Crystal, Symmetry, Method, Result
As3N5, Imm2, HSE06@PBE, calculated direct band gap 2.908 eV
B2NP, #160, MS2, enthalpy of formation -0.33 eV/atom